## pristine (10-10) surface of wurtzite ZnO, ordered monolayer of the thiol C2H6S (R-SH → RS* + H*, R = ethyl, H* on a surface anion), coverage 2.98 molecules nm⁻², 1 per surface cell
rev-vdW-DF2 results
mean number of surface anchoring bonds: 2 per molecule
mean d(S_mol–Zn_surf): 2.40 Å

## Rh(111) (clean surface), ordered monolayer of the thiol C2H6S (R-SH → RS* + ½ H2, R = ethyl), coverage 5.36 molecules nm⁻², 1 per surface cell
rev-vdW-DF2 results
mean number of surface anchoring bonds: 3 per molecule
mean d(S_mol–Rh_surf): 2.48 Å

## unfunctionalized TiC(100), ordered monolayer of the thiol C6H6S (R-SH → RS* + ½ H2, R = phenyl), coverage 3.57 molecules nm⁻², 1 per surface cell
rev-vdW-DF2 results
mean number of surface anchoring bonds: 3 per molecule
S(molecule)–C(surface) bond length: 1.83 Å
mean d(S_mol–Ti_surf): 2.54 Å

## Ir(111) (clean surface), ordered monolayer of the carboxylic acid C8H8O2 (R-COOH → RCOO* + ½ H2, R = benzyl), coverage 4.49 molecules nm⁻², 2 per surface cell
rev-vdW-DF2 results
mean number of surface anchoring bonds: 2 per molecule
mean d(O_mol–Ir_surf): 2.11 Å